KNaNiF4 in I4mm was studied in SevenNet-0 (machine-learned potential), where its cell volume per atom equals 14.7 Å³ per atom. beta-Ag2Te (-0.8% biaxial strain in the (010) plane) was studied in r2SCAN (remark: doubtful), where its electronic density of states near the Fermi level (within about 0.4 eV) equals 0.039 states/eV per atom. HfO2 in P4_2/nmc (-2.4% biaxial strain in the (100) plane) was studied in PET-MAD-S 1.6 (machine-learned potential), where its wavenumber of the lowest-lying optical phonon at the Brillouin zone centre (negative if imaginary) equals -79.08 cm⁻¹. In experiments on SrO (Fm-3m), the band gap is 5.7 eV. Within B3LYP, rock-salt SrO in Fm-3m is found to have a theoretical electronic band gap of 5.22 eV. Si2N2O in Cmc2_1 (+1% uniaxial strain along [100]) was studied in BLYP+D3, where its orientationally averaged effective hole mass (harmonic average) equals 1.984 m₀. Au3Cu5Sb8 in P-3m1 was studied in SevenNet-0 (machine-learned potential), where its Voigt–Reuss–Hill shear modulus equals 11.90 GPa, its Young's modulus (Voigt–Reuss–Hill average) equals 34.07 GPa, its stiffness matrix element C11 equals 100.8 GPa, its stiffness matrix element C12 equals 79.74 GPa, its stiffness matrix element C13 equals 69.94 GPa and its stiffness matrix element C33 equals 100.8 GPa. CsRbMnH6 in F-43m (on the lattice of CsKMnH6) was studied in PET-OMat-S+D3(BJ) (machine-learned potential), where its bulk modulus B_0 equals 17 GPa. Within MACE-MPA-0+D3(BJ) (machine-learned potential), NdOI in P4/nmm (at 8 GPa) is found to have a cell volume per atom of 20.7 Å³ per atom. Experiment gives CrSi2 (C40, P6222) at ambient pressure a density of 4910 kg/m³, or 4.91 g/cm³. Experiment gives CrSi2 (hexagonal C40, P6222) at ambient pressure a = 4.428, c = 6.369 Å. C40 CrSi2 (at 3 GPa) was studied in r2SCAN, where its lattice parameter a equals 4.346 angstrom, its unit-cell parameter c equals 6.291 angstrom, its ρ equals 5.236 g cm⁻³, its average nearest-neighbor distance equals 2.443 angstrom, its shortest Si nearest-neighbour distance equals 2.442 angstrom and its d_max from Si to its first coordination shell equals 2.513 angstrom. In experiments on AuIn2 (Fm-3m), the density is 10.3 g/cm³. fluorite-type AuIn2 was studied in PBEsol (remark: doubtful), where its ρ equals 10.17 g cm⁻³. Within PBE, YLuO3 in P3m1 (+3% biaxial strain in the (0001) plane, other dimensions held) (remark: without LO-TO splitting) is found to have a highest optical phonon frequency at Γ of 467 cm⁻¹. tetragonal LaC2 (+1.6% uniaxial strain along [001]) was studied in r2SCAN (remark: without LO-TO splitting), where its highest optical phonon frequency at Γ equals 1666 cm⁻¹. Within PBE+D3(BJ), MoReS2Te2 in Pm (at 4 GPa) is found to have a lattice parameter a of 5.704 angstrom, a lattice constant b of 3.204 angstrom, a unit-cell parameter c of 12.80 angstrom, a ρ of 8.557 g cm⁻³, an average nearest-neighbor distance of 2.478 angstrom and a shortest Re nearest-neighbour distance of 2.340 angstrom. Within PBE, Ni2GeSi in P4/mmm is found to have a cell volume per atom of 12.7 Å³ per atom. InGaSbBi in R3m (+1.5% biaxial strain in the (10-10) plane) was studied in PBEsol, where its cell volume per atom equals 33.7 Å³ per atom. Nb3VO8 in P2/m was studied in r2SCAN+rVV10, where its electronic density of states near the Fermi level (within about 0.4 eV) equals 0.400 states/eV per atom, its spin polarization around the Fermi energy equals 40.29 % and its maximum atom-resolved spin moment equals 1.959 μ_B. Pb2SbNbO6 in Amm2 was studied in PBEsol (remark: without LO-TO splitting), where its highest optical phonon frequency at Γ equals 769 cm⁻¹. La2VAlO6 in P4/mmm was studied in PBE, where its ρ equals 6.490 g cm⁻³, its average nearest-neighbor distance equals 2.070 angstrom, its lattice parameter a equals 3.858 angstrom, its unit-cell parameter c equals 7.765 angstrom and its ⟨d_NN⟩ (V site, 6-fold coordination) equals 1.955 angstrom. Within PBE, FeCoNi2 in Cm (+2% biaxial strain in the (001) plane) is found to have a net spin moment of 1.40 μB per atom. Ba3V2O5F2 in I4/mmm was studied in r2SCAN, where its maximum atom-resolved spin moment equals 1.720 μ_B. A 2D sheet of HfZrSe4 (-1.5% uniaxial strain along a shortest lattice vector) was studied in PBEsol, where its electron affinity equals 5.18 eV. Within B3LYP, CdHgSe2 in P-4m2 (at 1 GPa) is found to have a theoretical electronic band gap of 1.06 eV. HfZrN2 in P-6m2 was studied in PBE, where its electronic density of states near the Fermi level (within about 0.2 eV) equals 0.772 states/eV per atom and its mean Fermi speed equals 2.977 10⁵ m/s. Within PBE, AgIn in P4/mmm (+1% biaxial strain in the (100) plane, other dimensions held) is found to have a wavenumber of the lowest-lying optical phonon at the Brillouin zone centre (negative if imaginary) of 63.84 cm⁻¹.